Computed values

- triclinic Ba2 Se3 [P-1], (001) slab, 13.0 Å film: DFT (LDA) E_vac − E_VBM 4.4 eV